Simulation summary

With DFT (LDA), we obtain for ScInO3 (space group R3c, rhombohedral) (at the lattice parameters of YScO3) a computed band gap of 2.77 eV.

With DFT-HSE06, we obtain for Al3AsSb2 (space group I-4m2, tetragonal) (uniaxial [001] strain of +3%) a computed band gap of 1.55 eV.

Calculations on alpha-As2Te3 (uniaxial [001] strain of -1.5%) with r2SCAN+D3(BJ) yield a computed band gap of 0.51 eV. As measured, unstrained As2Te3 (monoclinic, C2/m) has a band gap of 1.0 eV (0 K).

With vdW-DF2, we obtain for VSc3O4Br4 (space group Fmm2, orthorhombic) (pressure: 3 GPa) a computed band gap of 0.61 eV.

With DFT-PBEsol, we obtain for ordered HgS0.75Se0.25 (space group R3m, rhombohedral) a computed band gap of 0.00 eV.

With DFT-HSE06, we obtain for Hg2CuBS4 (space group I-4, tetragonal) a computed band gap of 1.35 eV.

Calculations on Sn8AuAgIr2 (space group I4/mmm, tetragonal) (strained +4.5% in shear between [001] and [100]) with DFT-HSE06 yield a computed band gap of 0.00 eV.

With rVV10, we obtain for CClF3 (space group Cmc2_1, orthorhombic) (pressure: 2 GPa) a computed band gap of 6.28 eV.

Calculations on Cu2NiCa (space group R3m, rhombohedral) with HISS yield a computed band gap of 0.00 eV.

With DFT-HSE06, we obtain for TlRu2Sc3 (space group P4/mmm, tetragonal) a computed band gap of 0.00 eV.

With HISS, we obtain for SnMn3 (space group Pm-3m, cubic) (remark: not the ground state) a computed band gap of 0.00 eV. As measured, SnMn3 (P63/mmc) has a band gap of 0 eV (a metal, no gap).

With HISS, we obtain for Ni3Al2Bi (space group P-6m2) a computed band gap of 0.00 eV.

Calculations on CaSiGeO5 (space group C2/c, monoclinic) with r2SCAN+rVV10 yield a computed band gap of 4.62 eV.

Calculations on ZnLiPO4 (space group I-4, tetragonal) with r2SCANh yield a computed band gap of 5.90 eV.

Calculations on Sr2OIBr (space group Ima2, orthorhombic) (ε_biax = +1.5% in the (100) plane) with r2SCANh yield a computed band gap of 4.66 eV.

With DD-r2SCANH, we obtain for La2Ba2O5 (space group C2/m, monoclinic) (at the lattice parameters of Ba2Y2O5) a computed band gap of 4.72 eV.